| crystal | space group | case | functional | remark | result |
|---|---|---|---|---|---|
| BeCd₃Se₄ | #215 | electrons as charge carriers | HSE06 + SOC | - | 900 K Seebeck coefficient when doped to 1e+18 carriers per cubic centimeter -396 μV/K; 900 K Seebeck coefficient when doped to 1e+19 carriers per cubic centimeter -207 μV/K; 900 K Seebeck coefficient when doped to 1e+20 carriers per cubic centimeter -71 μV/K |
| Sr₃Li₄Sb₄ | #71 | - | r²SCAN + SOC | The undoped crystal's own electrons and holes change the coefficient by 10 μV/K or more up to 10²⁰ per cm³ at 300 K, up to 10²¹ at 600 K and up to 10²¹ at 900 K, and the second set's often at heavier doping and lower temperature too. Those values, of which some even have their sign reversed, hang on the overlap, and on giving electrons and holes the same relaxation time. r2SCAN can close a real gap. HSE06 gives these bands no gap | intrinsic carrier concentration at 300 K 2e+20 per cm³; intrinsic carrier concentration at 600 K 2.3e+20 per cm³; intrinsic carrier concentration at 900 K 2.9e+20 per cm³ |